Simulation summary

Crystal, Case, Theory, Remark, "Core-level O 1s binding energy (from the vacuum level of the adsorbate-free surface, calibrated to one measured line) [eV]", Core-level O 1s binding-energy shift (relative to the substrate's own line) [eV]
α-cristobalite SiO2(101) with 4.9 single silanols per nm², "O atom (in C8H14HfNO; bonded to C and Hf; accepting an H bond from O) of the adsorbed product of the step O-Hf(C5H5)(NMe2)2* + MeOH → O-Hf(C5H5)(NMe2)(OMe)* + HNMe2 (earlier: HfCp(NMe2)3 binds at O-H and loses NMe2 as HNMe2), coverage 0.61 per nm²", PBEsol ΔSCF on r2SCAN+rVV10 geometries, "its lab check passed, but had no case like this; the product may have lower forms", 537.41, -0.53
monoclinic HfO2 with a fluorinated (001) face carrying bridging fluorine at an areal density of 7.6 nm⁻², "O atom (bonded to Mo, and to Hf of the surface) of intact adsorbed MoO2Cl2, areal coverage of 0.95 per square nanometer", PBEsol ΔSCF on r2SCAN+rVV10 geometries, "its lab check passed, but had no case like this; one of several forms of this termination; the surface is metastable, as it has a lower form; partly dissociated, with a bond stretched by over 18%", 536.95, 0.43
am-Al2O3 with a surface OH concentration of 7.2 per nm², "O atom (in CHO2; bonded to C; accepting an H bond from O) of reacted HCOOH (split into CHO2 (on Al) and H (on O)), areal coverage of 0.90 per square nanometer", HSE06 ΔSCF on r2SCAN+rVV10 geometries, "one small patch, and a learned potential made the glass; the surface is metastable, as it has a lower form; other products may be lower", 537.58, 1.59